DFT results

According to r2SCAN+rVV10, wurtzite Al0.67Sc0.33N with La on 16.7% of the cation sites (stress-free, one quasi-random Al24Sc16La8N48 cell, lowest unconstrained path found for polarization reversal in 48 formula units) (remark: not checked against measurements) has a polarization switching barrier of 35.6 meV per formula unit.
According to harmonic transition-state theory on optB88-vdW//rev-vdW-DF2, the reaction cyclo[C(CHC)CHCHCHCHCH]* + O* → cyclo[C(CC)CHCHCHCHCH]* + OH* on Mo(111) (remark: the same calculation in rev-vdW-DF2 missed its lab check on barriers) has a log10 of the forward rate constant in site⁻¹ s⁻¹ at 200 °C and unit coverages of -1.7, a log10 of the forward rate constant in site⁻¹ s⁻¹ at 300 °C and unit coverages of 1.0, a log10 of the forward rate constant in site⁻¹ s⁻¹ at 400 °C and unit coverages of 2.9 and a log10 of the reverse rate constant in s⁻¹ at 300 °C, per site at unit coverages of 5.1.
According to B2GP-PLYP-D3(BJ)//ωB97X-D3(BJ), the gas-phase dissociative electron attachment e⁻ + TaO(OMe)3 → TaO(OMe)2 + OCH3⁻ (remark: not checked against measurements) has a 0 K thermochemical limit for the reaction of 3.55 eV.
According to r2SCAN on HSE06 geometries, Ni at the Si position in 4H-CSi (4H polytype, charge +1, spin 1/2, on the hexagonal site of Si, about Cs symmetry, nucleus: Ni with 4 C at 1.92 to 1.94 Å, part of the defect and with the most spin) has a Voronoi spin population of the atom of 0.526 electrons.